PBEsol on HSE06 geometries gives a Zn_{Si}-C_{Si} pair in diamond cubic Si (charge 0, spin 1, about C3v symmetry, nucleus: Si with 4 Si at 2.36 to 2.37 Å, 3.85 Å from the atom with the most spin, mean of 3 alike) an atomic spin population (Voronoi partitioning) of 0.021 electrons.
DFT (r2SCAN) gives one added water molecule (whole or as two hydroxyls) in amorphous Ga-Zn oxide (Ga:Zn = 1:1) (charge 0, as two hydroxyls, with O bonded to Zn at 1.93 Å, Zn at 2.00 Å, Zn at 2.10 Å, and O bonded to Zn at 1.90 Å) (remark: a learned potential made the glass) a highest harmonic LVM wavenumber of the defect in a rigid host of 3779 cm⁻¹ and an average partial charge of that oxygen from Bader analysis of -1.27 e.
harmonic transition-state theory on r²SCAN+rVV10//rev-vdW-DF2 predicts that cyclo[CH₂CH₂CH₂CH₂CH₂]_ads → cyclo[CH₂CH₂CH₂CH₂CH]_ads + H_ads at the Al/Sc-terminated Al₃Sc(111) surface (remark: the same calculation in rev-vdW-DF2 missed its lab check on barriers) has a base-10 logarithm of the forward reaction rate constant in s⁻¹ at 200 °C of 2.1, a base-10 logarithm of the forward reaction rate constant in s⁻¹ at 300 °C of 3.9, a base-10 logarithm of the forward reaction rate constant in s⁻¹ at 400 °C of 5.2, a log10 k_b (s⁻¹ per site, unit coverages) at 300 °C of 4.2 and a log₁₀ of the surface reaction probability per collision from the gas phase at 300 °C of -8.4.
RPBE//rev-vdW-DF2 gives the CH₃O adsorbate layer on the mixed Ni–Si termination of NiSi(010) (axis convention b < a < c) (cell cross-section 1.16 nm^2) (remark: not checked against measurements; the surface itself rearranges; may be far too high, as forms that rebuild the surface were set aside) an average formation energy per adsorbate at a coverage of 10.4 nm⁻², relative to gas-phase CH₄, H₂O and H₂ of 1.39 eV.
transition-state theory on r²SCAN+rVV10 gives the reaction O-H* + HfCp(NMe2)3 → O-Hf(C5H5)(NMe2)2* + HNMe2 (HfCp(NMe2)3 = (cyclopentadienyl)tris(dimethylamido)hafnium) at a full inhibitor layer of trimethoxy(phenyl)silane (bound by SiPh(OMe)3 + H* → SiC8H11O2* + CH4O; 2.1 per nm²), less one molecule per cell, on a-SiO₂ (4.1 OH/nm²) (cell footprint 1.45 nm², gas pressure set to 10 Pa) (remark: not checked against measurements; one patch of a glass that a learned potential made; the reference layer relaxed to a lower form; the slab has a lower form; with estimated vibrations) a base-10 logarithm of the per-site net rate in s⁻¹ at 150 °C, assuming no competing reactions of 4.1, a base-10 logarithm of the per-site net rate in s⁻¹ at 250 °C, assuming no competing reactions of 3.9 and a base-10 logarithm of the per-site net rate in s⁻¹ at 350 °C, assuming no competing reactions of 3.2.
r²SCAN+rVV10 predicts that the reaction Ge2H6(g) + Cl* → GeH3* + GeH3Cl(g) (exchange with a surface group; the two bonds swap partners) at a surface Ge atom next to Si on chlorine-terminated Si(001)-2×1 surface (periodic surface cell, 2.36 nm²) (remark: not checked against measurements; a lower path may exist) has a barrier height referenced to the adsorbed state of 2.12 eV, an apparent barrier referenced to separated reactants of 1.90 eV and an energy barrier of the reverse surface reaction, from adsorbed products of 2.10 eV.
HSE06 on r²SCAN geometries predicts that a Zn atom (bonded to 4 O; 3.45 Å from the defect) at an O vacancy (charge +2; the missing O was bonded to 1 In, 1 Ga and 1 Zn; nearest metals Ga at 2.3 Å, Zn at 2.4 Å, In at 2.5 Å, Ga at 2.7 Å and Zn at 3.2 Å) in amorphous In-Ga-Zn oxide (In:Ga:Zn = 1:3:6) (remark: such values missed their lab check; a learned potential made the glass) has a C_Q(⁶⁷Zn) of 21.5 MHz.
ωB97M-V//ωB97X-D3(BJ) gives the gas-phase dissociation Et2S2 → CH3CH2S + CH3CH2S (parent molecule: diethyl disulfide) (remark: not checked against measurements) a BDE(0 K) of 2.78 eV.
DFT (PBEsol) gives polar orthorhombic (Pca21) ZrO2 with Ce on 25% of the cation sites (stress-free, one quasi-random Zr24Ce8O64 cell, single domain, axis 1 the long one and 3 along the polarization as counted from fluorite) (remark: not checked against measurements; the polar phase is strongly distorted) a stiffness coefficient C44 of 62 GPa, a stiffness coefficient C55 of 54 GPa and a stiffness coefficient C66 of 81 GPa.
r²SCAN+rVV10 gives the etch step *IrO + *O → IrO2(g) (the Ir is an adatom, and takes O from the terrace) on Ir(111) with 3.9×10¹⁴ O/cm² on its terrace (1.02 nm^2 surface supercell) a ZPE correction to the activation energy of -0.03 eV.
DFT (r2SCAN) predicts that an H atom (neighbours Zn at 1.57 Å (which has 3 O), In at 1.95 Å (4 O); nearest O at 2.34 and 2.54 Å) at an O vacancy holding one H (charge 0; as H on metal; the missing O was bonded to 2 In and 2 Zn; nearest metals In at 1.9 Å, In at 2.2 Å, Zn at 2.3 Å, Zn at 2.5 Å and In at 3.5 Å) in amorphous In-Ga-Zn oxide (In:Ga:Zn = 1:1:4) (remark: a learned potential made the glass; it may ionize in a larger cell; this form is never the stable one in HSE06) has a s-orbital spin population in the atom's PAW sphere of 0.002 electrons.
RPBE//rev-vdW-DF2 gives the elementary step OH(ads) → H(ads) + O(ads) on the Si-terminated (011) surface of MnP-type RhSi (axes b < a < c) an intrinsic activation energy of the surface step, from the adsorbed reactant of 1.59 eV.
rev-vdW-DF2 gives substitutional Cl at a top-layer Si site of the Si-terminated ZrSi₂(021) surface (axes c < a < b, Cl relaxes off the site) a Δz of Cl from the topmost clean-surface atoms (positive outward) of 0.87 angstrom, a Cl offset from the lattice site of 1.87 angstrom, a nearest-neighbor Cl–Zr distance of 2.61 angstrom, a partial charge on Cl from Bader analysis of -0.68 e and a maximum relaxation distance of any host atom of 0.19 angstrom.
optB88-vdW//rev-vdW-DF2 gives the reaction N(CH3)2* + HCOOH* → HN(CH3)2* + HCOO* on Mo(111) (remark: the same calculation in rev-vdW-DF2 missed its lab check) a barrier height from the separately adsorbed reactants of 0.32 eV.
r²SCAN+rVV10 predicts that HfCp(NMe2)3 adsorbed on hydroxylated monoclinic ZrO2(-111), with 4.5 bridging OH per nm² (coverage 0.75 per nm², reacted: HfC11H24N3 (with H from the surface, on O)) (remark: not checked against measurements; other products may be lower) has a reactive chemisorption energy, gas-phase reference (negative = exothermic) of -1.97 eV.
rev-vdW-DF2 gives the CHNH₂* → CNH₂* + H* step on the Si-terminated PtSi(011) slab (axes b < a < c) a breaking C-H bond distance at the TS of 1.64 angstrom, a transition-state imaginary-mode wavenumber with immobile slab atoms, sign dropped of 1012 cm⁻¹, a net Bader charge of the adsorbate at the transition state of -0.88 e and an E_ZPE(TS) − E_ZPE(IS) of -0.17 eV.
PBE0-D3(BJ)//ωB97X-D3(BJ) predicts that the gas-phase dissociative ionization e⁻ + Ge(OMe)4 → Ge(OMe)3 + OCH3⁺ (rearranged) + 2 e⁻ (remark: not checked against measurements) has a thermochemical onset at 0 K of 10.98 eV.
DFT (PBEsol) predicts that the point defect Mnᵢ in rutile SnO₂ (ground-state configuration along the migration path) (remark: not checked against measurements) has a relaxation volume (charge state +3, electron reservoir at the VBM) of 10.2 Å³ and a relaxation volume ΔV_rel of the +3 charge state, Fermi energy at the conduction band edge of 36.0 Å³.
ωB97M-V//ωB97X-D3(BJ) gives the gas-phase electron-impact dissociative ionization PdO + e⁻ → Pd⁺ + O + 2e⁻ (remark: not checked against measurements; includes a large, rough spin-orbit shift) a thermochemical onset at 0 K of 10.43 eV.
collision theory for hard spheres 5 Å across gives the gas-phase oxidative addition Rh(EtCp) + SiH2Cl2 → Rh(SiH2Cl)(EtCp)Cl (remark: not checked against measurements; no saddle was found, and the real rate may be far lower; needs a change of spin, so may be far slower; may be far slower at low pressure) an upper bound on log10(k_∞/cm³ molecule⁻¹ s⁻¹) on the triplet surface at 100 °C of -9.6, an upper bound on log10(k_∞/cm³ molecule⁻¹ s⁻¹) on the triplet surface at 200 °C of -9.5, an upper bound on log10(k_∞/cm³ molecule⁻¹ s⁻¹) on the triplet surface at 300 °C of -9.5 and an upper bound on log10(k_∞/cm³ molecule⁻¹ s⁻¹) on the triplet surface at 400 °C of -9.4.
scalar-relativistic ωB97M-V gives the iridium–platinum neutral-atom pair in isolation (zero of energy at infinitely separated atoms, lowest electronic state obtained) (remark: not checked against measurements; lacks spin-orbit coupling, which matters here) an interaction energy ΔE_int at 1.8 Å of 3.224 eV, an interaction energy ΔE_int at 2 Å of -1.241 eV and an interaction energy ΔE_int at 2.2 Å of -2.516 eV.
PBEsol ΔSCF on r²SCAN+rVV10 geometries predicts that an F atom (bonded to Ta of the surface; one of 2 alike) of reacted XeF2 (split into Xe (on Ta) and 2 × F (on Ta)) on uncovered, distorted (100) face of TaN in its cubic phase (0.65 nm⁻² coverage) (remark: its lab check passed, but had no case like this; the thin slab distorts; the surface is metastable, as it has a lower form; the slab is probably too thin, so it may be 0.4 eV off; other products may be lower) has a BE(F 1s) relative to the Fermi edge with single-line experimental calibration of 684.30 eV.
r²SCAN+rVV10 predicts that a thin-film Al₀.₆₇Sc₀.₃₃N(0001) capacitor (wurtzite phase, SrO-terminated SrRuO₃(001) electrodes, short-circuited) (8 cation planes thick, ordered alloy with zigzag chains of the rarer cation, cubic perovskite SrRuO3 strained to fit the film, abrupt single-domain model, polarity named as it started, planes counted from the interface that the polarization points away from) (remark: not checked against measurements; the electrode is strained by up to 6.2%; the film didn't stay uniform, so its phase and any polarization are only the starting ones; an electrode reconstructed) has a local cation–anion polar displacement normal to the interface at cation plane 7 of 0.35 angstrom and a local cation–anion polar displacement normal to the interface at cation plane 8 of 0.28 angstrom.
LAK on r²SCAN geometries predicts that a Zn atom (bonded to 3 O at 1.87 to 1.93 Å) in amorphous indium gallium zinc oxide with an atomic ratio of In:Ga:Zn = 2:1:3 (pristine, quenched model 1) (remark: such values missed their lab check; a learned potential made the glass) has a C_Q(⁶⁷Zn) of 54.7 MHz.